DFT results

* Ag5Cu3 (#25): HISS N(E) within ~0.4 eV of EF 0.220 states/eV per atom
* Ni3In (#194), arsenic dopant on an indium site, substitution level 1/6: GGA-PBEsol (remark: doubtful: the average over energy may be far from the value at the Fermi level itself, and can even change the other way) N(E) within ~0.4 eV of EF 1.201 states/eV per atom